formula	symmetry	case	observed	method	remark	result
NbZr2TiO8	I-4	-	-	r2SCAN meta-GGA	doubtful	density of states within about 0.4 eV of the Fermi level 0.368 states/eV per atom
AlB2N3	Fmm2	-	-	HSE06@PBE	-	calculated smallest direct gap 4.944 eV
CaPbF4	P4/mmm	-	-	DFT (PBE)	-	volume 16 Å³/atom
LiSbO2	P4mm	-	-	rev-vdW-DF2	-	volume 15 Å³/atom
delta′-NbN	-	-	NbN (phase not stated): band gap = 0 eV (a metal, no gap)	LDA (VWN)	-	calculated band gap 0.0 eV
δ3-MoN	-	+2% [0001] uniaxial strain	-	DFT (PBE)	doubtful	energy relative to the unstrained cell 7.182 meV/atom
Hf5ZrN6	P2/m	+1.12% [010]/[001] shear strain	-	DFT (PBE)	-	density of states within about 0.4 eV of the Fermi level 0.297 states/eV per atom; energy relative to the unstrained cell 0.875 meV/atom; shear stress 2.160 GPa
NiCu2	Fm-3m	-	-	PET-OMat-S (machine-learned potential)	-	shear modulus (Hill average) 20.55 GPa; Young's modulus (Hill average) 58.27 GPa; elastic constant C11 138.0 GPa; elastic constant C12 108.6 GPa; elastic constant C44 25.73 GPa; Poisson's ratio (Hill average) 0.418